Calculated properties

Li₂Mg₆NiCu₆Sn₇ (#146) was studied in r2SCAN meta-GGA, where its magnetic moment equals 0.00 μB/atom.

Within r2SCAN meta-GGA, Tm₃Pt₂Ga₉ intermetallic (#71) (remark: 4f moments left out) is found to have a magnetic moment of 0.00 μB/atom.

Ir₂Pt₃ intermetallic (#166) was studied in r2SCAN meta-GGA, where its magnetic moment equals 0.00 μB/atom.

Within HSE06 hybrid DFT, indium aluminum arsenide (In₄AlAs₅) (#5) is found to have a magnetic moment of 0.00 μB/atom.

K₆Li₃Al₃Sb₂As₄ (#21) was studied in r2SCAN+rVV10, where its magnetic moment equals 0.00 μB/atom.

potassium titanium antimonide (KTi₃Sb₅) (#191) was studied in r2SCAN+rVV10, where its magnetic moment equals 0.00 μB/atom.

strontium cerium oxide (Sr₃Ce₄O₉) (#12) was studied in r2SCAN meta-GGA (remark: the magnetic order is undecided), where its magnetic moment equals 0.12 μB/atom.

SmOBr (#129) was studied in r2SCAN meta-GGA (remark: 4f moments left out), where its magnetic moment equals 0.00 μB/atom.

H₆Si₄O₅ (#150) was studied in r2SCAN+D4, where its magnetic moment equals 0.00 μB/atom.

strontium platinum tin oxide (Sr₃PtSn₂O₉) (#14) was studied in r2SCAN meta-GGA, where its magnetic moment equals 0.00 μB/atom.

Within r2SCAN meta-GGA, strontium silver sulfide (Sr₃Ag₉S₈) (#7) is found to have a magnetic moment of 0.00 μB/atom.

Within r2SCAN meta-GGA, SrSn3O7 (P-1) is found to have a magnetic moment of 0.00 μB/atom.